DFT results

PBEsol gives AgLi2PS4 (space group I-42m) a lowest optical phonon at the zone centre (negative if imaginary) of 50.02 cm⁻¹, a mean electronic relative permittivity of 5.619, a long-wavelength refractive index (mean over directions) of 2.370 and a birefringence (extraordinary less ordinary index) of -0.231. r2SCAN gives Sr2SF2 (space group P-3m1) a lowest optical phonon at the zone centre (negative if imaginary) of 104.4 cm⁻¹, a mean lattice thermal conductivity at 300 K of 6.028 W/(m K), a lattice thermal conductivity across the c axis at 300 K of 5.845 W/(m K), a lattice thermal conductivity along the c axis at 300 K of 6.394 W/(m K) and a mean lattice thermal conductivity at 300 K with a single isotope of each element of 6.046 W/(m K). PBEsol predicts that TaZnNi (space group P63/mmc) has a lowest optical phonon at the zone centre (negative if imaginary) of 84.64 cm⁻¹, a resistivity from phonons at 300 K (in the basal plane) of 50.87 μΩ cm, a resistivity from phonons at 300 K (along c) of 19.39 μΩ cm, an electron-phonon coupling constant λ of 0.491 and an electrons' mean free path at 300 K of 4.380 nm. PBEsol gives IrB (space group P-6m2) a lowest optical phonon at the zone centre (negative if imaginary) of 423.4 cm⁻¹. r2SCAN gives HfRhPdAg (space group Pmmm) a lowest optical phonon at the zone centre (negative if imaginary) of 102.5 cm⁻¹. HISS gives CoB (space group Pnma) ((001) biaxial strain, ε = +0.8%) a lowest optical phonon at the zone centre (negative if imaginary) of 189.3 cm⁻¹. r2SCAN predicts that rock-salt TiC (space group Fm-3m) (+0.75% uniaxial strain along [001]) has a lowest optical phonon at the zone centre (negative if imaginary) of 490.3 cm⁻¹, a resistivity from phonons at 300 K (in the basal plane) of 11.91 μΩ cm, a resistivity from phonons at 300 K (along c) of 12.43 μΩ cm, an electron-phonon coupling constant λ of 0.210 and an electrons' mean free path at 300 K of 22.23 nm. In experiments on unstrained TiC (NaCl type, Fm-3m), the resistivity is 60 μΩ cm and the resistivity is 50 μΩ cm. PBEsol gives monoclinic Cu2SiS3 (+2.4% strain applied along the [001] axis) a lowest optical phonon at the zone centre (negative if imaginary) of 71.58 cm⁻¹.